{"formula": "Pd₂Au₈Al", "sg": "C2/m", "xc": "r2SCAN", "shortest distance between two atoms [Å]": 2.771}
{"formula": "Fe₃Co₂Pt₄", "sg": "C2/m", "xc": "PBEsol", "shortest distance between two atoms [Å]": 2.573}
{"formula": "TiCoNi₄Al₄", "sg": "Cm", "xc": "r2SCAN", "shortest distance between two atoms [Å]": 2.430}
{"formula": "RuRh₂Pt₆", "sg": "C2/m", "xc": "r2SCAN", "shortest distance between two atoms [Å]": 2.717}